DFT results

Ni2WTiSi2 (100) (P2_1/m), t_film = 12.1 Å
functional: DFT-HSE06
remark: doubtful: it includes the strain energy of another functional's geometry
E_surf: 2.86 J m⁻²

KRb2OCl (100) (Cmcm), t_film = 4.1 Å
functional: DFT-HSE06
average nearest-neighbour interatomic distance: 2.657 Å
extent of the slab's atomic coordinates along the surface normal: 3.388 Å
shortest interatomic distance d_min: 2.465 Å

In5NAs3Sb (R3m), point defect Te_Sb, 1 of 4 replaced
functional: DFT-r2SCAN
substitution energy: -0.56 eV

WMoSe2Te2 (Cm)
functional: rVV10
remark: without LO-TO splitting
maximum zone-center phonon frequency (no LO-TO splitting): 285 cm^-1

Hg3STe2 (100) (I-4m2), t_film = 6.7 Å
functional: TASK
ionisation energy: 5.11 eV

ordered Hg0.5Zn0.5S0.25Te0.75 (010) (Cm), t_film = 8.7 Å
functional: r2SCAN+D4
ionisation energy: 5.53 eV

AuBa2P (R-3m), point defect H_i⁰, relative to the pure elements, supercell of 28 atoms
functional: DFT-HSE06
remark: doubtful: it includes the strain energy of another functional's geometry
E_form: 0.08 eV

Ba4GeP (Fddd), point defect Sb_Ge, 1 of 4 replaced
functional: DFT-PBEsol
substitution energy: -1.16 eV

ordered Cd0.2Hg0.4Zn0.4Se (Cm)
functional: PBE0-1/3
computed maximum bandgap in the neighbourhood of the Fermi energy: 2.006 eV
computed energy separation between the highest filled and lowest empty states: 2.006 eV

Ir3Mo2B5 (Imm2), point defect V_Ir⁰ (4-fold site), supercell of 50 atoms
functional: DFT-HSE06
density of states within about 0.4 eV of the Fermi energy: 0.262 states/eV per atom

RbSnCl3 (rubidium tin trichloride) (R-3), point defect Tl_Sn, doped with 25% thallium
functional: DFT-r2SCAN
total magnetic moment per cell: 1 Bohr magnetons
max. atomic spin moment ms: 0.299 Bohr magnetons

Nb5Se4 (I4/m), point defect N_Se, 1 of 12 replaced
functional: DFT-HSE06
remark: doubtful: the cell isn't fully relaxed
density of states within about 0.4 eV of the Fermi energy: 0.383 states/eV per atom